Task: estimate the PBEsol result for ThIn (space group I4/mmm).
Answer: calculated energy gap 0.0 eV

Task: estimate the PBE+U result for NaMn3O4 (space group Pm-3m).
Answer: cell volume per atom 11 A^3/atom

Q: What does r2SCAN+U give for Fe2GeO4F (space group C2/c)?
A: The max. AM spin splitting is 0.37 eV, the mean altermagnetic band splitting is 0.099 eV and the energy of the lowest non-altermagnetic order relative to the lowest altermagnetic order is 8.0 meV per magnetic atom.

Q: What does r2SCAN+rVV10 give for Tl2PbTe2 (space group R-3m)?
A: The D_calc is 8.04 g cm⁻³, the cohesive energy of the solid is 2.90 eV atom⁻¹ and the N(EF) is 0.039 per eV per atom.

Task: estimate the PBE result for FeRh4Al3 (space group Im-3m).
Answer: max. atomic moment 3.10 μB, saturation magnetization 0.00 T, abs(P(EF)) 0.0 % and lowest energy among non-FM spin configurations, referenced to FM -132 meV per magnetic atom

Task: estimate the r2SCAN result for Dy3Te2S3 (space group C2/m) (remark: 4f moments left out).
Answer: magnetic moment 0.0 μB/atom

Q: What does HSEsol give for BaMg5Sb4 (space group P-3m1)?
A: The cell volume per atom is 29 A^3/atom.

Task: estimate the r2SCAN result for BaSrCuNbO6 (space group F-43m).
Answer: max. atomic moment 1.00 μB, saturation magnetization 0.00 T and lowest energy among non-FM spin configurations, referenced to FM -112 meV per magnetic atom

Experiment gives MnTiO3 (R-3) a formation enthalpy of -1358.6 kJ/mol (pyrophanite, 298.15 K).
Task: estimate the r2SCAN+rVV10 result for pyrophanite (MnTiO3).
Answer: heat of formation -2.9 eV atom⁻¹

Q: What does r2SCAN give for CsMn2FeSe4 (space group P2) (remark: the magnetic order is undecided)?
A: The magnetic moment is 0.6 μB/atom.

Q: What does optB86b-vdW give for HgSnF6 (space group R-3)?
A: The cell volume per atom is 15 A^3/atom.

Task: estimate the PBE result for Ta5Ge2C3 (space group R-3m).
Answer: magnetic moment 0.0 μB/atom

Task: estimate the r2SCAN+rVV10 result for Cs2YbZnF6 (space group Fm-3m).
Answer: heat of formation -3.3 eV atom⁻¹

Task: estimate the r2SCANh result for Li5CuO3 (space group Immm).
Answer: calculated energy gap 3.9 eV

Task: estimate the HSE06 result for MnWN2 (space group Pbcm).
Answer: calculated direct band gap 1.48 eV

Task: estimate the HSE06 result for Rb2Pt (space group Fm-3m).
Answer: calculated direct band gap 2.36 eV

Q: What does PBE give for FePCl8 (space group F-43m)?
A: The D_calc is 1.70 g cm⁻³, the energy above the lowest-energy combination of other phases is 28 meV atom⁻¹ and the cohesive energy of the solid is 2.72 eV atom⁻¹.

Task: estimate the r2SCAN+D4 result for As3PTeS4 (space group P-1).
Answer: D_calc 3.47 g cm⁻³ and energy above the lowest-energy combination of other phases 48 meV atom⁻¹

Q: What does r2SCAN+rVV10 give for RbBi2IF6 (space group Cmmm)?
A: The cell volume per atom is 20 A^3/atom.

Task: estimate the r2SCAN+U result for LiCrSiO4 (space group Imma).
Answer: max. atomic moment 2.42 μB, saturation magnetization 0.00 T and lowest energy among non-FM spin configurations, referenced to FM -16 meV per magnetic atom

Task: estimate the r2SCAN result for CsLi3Cd2Se4 (space group I-4m2).
Answer: calculated energy gap 2.2 eV

Q: What does r2SCAN give for CsMnVS4 (space group I-4)?
A: The heat of formation is -1.2 eV atom⁻¹.

Task: estimate the r2SCAN+U result for MgNiO(SO4) (space group C2/c).
Answer: magnetic moment 0.0 μB/atom

Task: estimate the PBE result for Ti2VIr3Ga3 (space group P63/mcm).
Answer: D_calc 11.71 g cm⁻³, energy above the lowest-energy combination of other phases 34 meV atom⁻¹, cohesive energy of the solid 5.67 eV atom⁻¹ and N(EF) 0.56 per eV per atom